First-principles data

We ran rMS-RPBEl on trigonal PdCo3Ni4Ge4 (space group No. 156) (remark: doubtful: the cells may be in different spin or electronic states, so their differences needn't come from the stated change) and found that its density of states within about 0.4 eV of the Fermi energy is 0.750 states/eV per atom. When HfMo3Se2Te6 (space group P3m1) (-2.4% uniaxial strain along [0001]) is calculated with r²SCAN+rVV10, the density of states within about 0.4 eV of the Fermi energy is 0.199 states/eV per atom. When tetragonal Ti4Mn3Fe (space group No. 139) (I4/mmm order with 50% unlike pairs) is calculated with optB88-vdW, the density of states within about 0.4 eV of the Fermi energy is 1.089 states/eV per atom. When monoclinic Fe4ZnGa (space group No. 12) (spins up-up-down) is calculated with N12, the density of states within about 0.4 eV of the Fermi energy is 1.008 states/eV per atom, the spin polarization near the Fermi level is 4.94 %, the highest spin magnetic moment among all atomic sites is 2.069 μ_B and the energy relative to the FM-initialized state is 147.0 meV per Fe atom. When Mg2Ni10As3P (space group C2) (+3% biaxial strain in the (010) plane, other dimensions held) is calculated with PBEsol, the density of states within about 0.4 eV of the Fermi energy is 0.656 states/eV per atom, the E(ε) − E(0) is 23.52 meV atom⁻¹ and the average in-plane stress (tensile positive) is 9.149 GPa. When orthorhombic TaNbSe (space group No. 74) is calculated with r²SCAN+D3(BJ)+SOC, the density of states within about 0.4 eV of the Fermi energy is 0.536 states/eV per atom. When orthorhombic Cr3Pt13 (space group No. 38) (on the lattice of Cr3Ir13) is calculated with PBEsol, the density of states within about 0.4 eV of the Fermi energy is 1.075 states/eV per atom and the spin polarization near the Fermi level is 32.98 %. When hexagonal Ag9InSn2 (space group No. 187) is calculated with WC, the density of states within about 0.4 eV of the Fermi energy is 0.303 states/eV per atom. When rhombohedral CoAg (space group No. 166) (no spin) is calculated with rSCAN, the density of states within about 0.4 eV of the Fermi energy is 1.970 states/eV per atom. We ran PBEsol on Ba2CoOsO6 (space group P4/mmm) (P4/mmm order with 67% unlike pairs) and found that its density of states within about 0.4 eV of the Fermi energy is 0.615 states/eV per atom, its spin polarization near the Fermi level is -7.98 %, its highest spin magnetic moment among all atomic sites is 2.380 μ_B and its energy relative to the ordered Fm-3m structure is 27.96 meV atom⁻¹. When hexagonal Zr3PtPdNiCd3 (space group No. 189) is calculated with r²SCAN, the density of states within about 0.4 eV of the Fermi energy is 0.705 states/eV per atom. When monoclinic ordered ZrMoSi0.25Ge0.75 (space group No. 6) is calculated with PBEsol, the density of states within about 0.4 eV of the Fermi energy is 0.479 states/eV per atom, the G_VRH is 98.51 GPa, the VRH-averaged elastic modulus E is 251.0 GPa, the Poisson's ratio (Voigt–Reuss–Hill average) is 0.274, the v_L (polycrystal) is 6.238 km/s and the shear sound speed (polycrystalline) is 3.480 km/s. When orthorhombic SbFeO3 (space group No. 62) is calculated with PBEsol (remark: not the ground state), the density of states within about 0.4 eV of the Fermi energy is 0.609 states/eV per atom, the spin polarization near the Fermi level is -68.02 % and the highest spin magnetic moment among all atomic sites is 2.664 μ_B. When PuIn2 (space group Cmmm) is calculated with PBEsol+SOC (remark: not the ground state), the density of states within about 0.4 eV of the Fermi energy is 1.909 states/eV per atom, the highest spin magnetic moment among all atomic sites is 4.732 μ_B and the highest atom-resolved orbital moment m_L in absolute value is 2.301 μ_B. We ran r²SCAN on orthorhombic AgSn2InTe4 (space group No. 74) (Imma order with 62% unlike pairs) and found that its density of states within about 0.4 eV of the Fermi energy is 0.395 states/eV per atom and its energy relative to the ordered P2/m structure is 24.02 meV atom⁻¹. When Sn3PtNi12 (space group P4/mmm) is calculated with optPBE-vdW, the density of states within about 0.4 eV of the Fermi energy is 1.151 states/eV per atom, the spin polarization near the Fermi level is -7.75 % and the highest spin magnetic moment among all atomic sites is 0.194 μ_B.